Calculated properties

## Cs$_4$Re$_6$(CN)$_4$S$_9$ (space group P-1)
r2SCAN+rVV10 results
electron mass 6° off the [110] direction: 4.6 m_0
electron mass 20° off the [1−10] direction: 7.6 m_0
electron effective mass at 19° from the normal to the ab plane: 26 m_0

## MnSe3O9 (space group Cc)
r2SCAN+U results
electron effective mass along [001]: 2.3 m_0
electron effective mass perpendicular to the bc plane: 47 m_0

## CsKCoBr$_4$ (cesium potassium cobalt bromide) (space group P2$_1$/m)
r2SCAN+U+rVV10 results
m$_e$* at 8° from c: 42 m_0

## K$_2$CdFeCl$_6$ (potassium cadmium iron chloride) (space group P-1)
r2SCAN+U+rVV10 results
electron effective mass at 8° from the normal to the ab plane: 0.66 m_0
electron mass 8° off the [1−10] direction: 0.69 m_0
[110]-direction electron mass: 5.6 m_0

## K$_2$MgWO$_2$(PO$_4$)$_2$ (space group P4$_1$2$_1$2)
r²SCAN results
ab-plane effective electron mass: 19 m_0
electron effective mass along [001]: 12 m_0

## Bi$_3$NbO$_7$ (bismuth niobium oxide) (space group P-1)
r²SCAN results
electron mass 14° off the [111] direction: 1.1 m_0
electron mass 10° off the [1−11] direction: 1.5 m_0
electron mass 5° off the [10−1] direction: 2.2 m_0

## AgNbMoO$_6$ (silver niobium molybdenum oxide) (space group P-31c)
r²SCAN results
ab-plane effective electron mass: 1.4 m_0
electron effective mass along [001]: 3.9 m_0

## AgHgRhF$_6$ (silver mercury rhodium fluoride) (space group P-31c)
r²SCAN results
ab-plane effective electron mass: 0.70 m_0
electron effective mass along [001]: 0.71 m_0

## AgSbF$_6$ (space group P-31c)
r²SCAN results
ab-plane effective electron mass: 0.65 m_0
electron effective mass along [001]: 0.59 m_0

## Y(SeO$_4$)Cl (space group C2/m)
r²SCAN results
conduction-band effective mass along b: 0.67 m_0
m$_e$* at 7° from c: 3.8 m_0
CB effective mass m$_e$* at 7° from the a* direction: 5.0 m_0

## Ag2O (space group Cmcm)
r²SCAN results
electron effective mass along the a axis: 0.59 m_0
electron effective mass along [001]: 1.1 m_0
conduction-band effective mass along b: 2.6 m_0
lab value: Ag2O (Pn-3m): electron mass 0.7 m_e

## C$_3$H$_7$NO$_5$ (space group P2$_1$/c)
r2SCAN+rVV10 results
conduction-band effective mass along b: 2.2 m_0
electron effective mass at 2° from the normal to the ab plane: 5.0 m_0
electron effective mass in a direction tilted 2 degrees from the a axis: 8.0 m_0

## Rb$_3$Pb$_2$NpS$_6$ (rubidium lead neptunium sulfide) (space group C2/m)
r2SCAN+rVV10 results
electron effective mass in a direction tilted 2 degrees from the a axis: 8.1 m_0
electron effective mass at 2° from the normal to the ab plane: 16 m_0
conduction-band effective mass along b: 20 m_0

## RbSc3F10 (space group Pmma)
r²SCAN results
electron effective mass along the a axis: 1.6 m_0
electron effective mass along [001]: 4.7 m_0
conduction-band effective mass along b: 5.2 m_0

## Na$_2$Cr$_2$O$_7$ (sodium chromium oxide) (space group P-1)
r²SCAN results
electron effective mass at 23° from the normal to the ab plane: 7.0 m_0
electron mass 18° off the [110] direction: 8.2 m_0
electron mass 20° off the [1−10] direction: 13 m_0

## RaSr$_2$Bi$_2$ intermetallic (space group P-3m1)
r2SCAN+rVV10 results
ab-plane effective electron mass: 0.15 m_0
electron effective mass along [001]: 0.12 m_0